Simulation summary

## InGaSe2 in P-3m1
HSE06@PBE results
calculated Eg (direct): 1.078 eV

## NiCu5 in C2/m, (100) surface, 6.1 Å film
LDA results
DOS within ~0.2 eV of EF: 0.442 states/eV per atom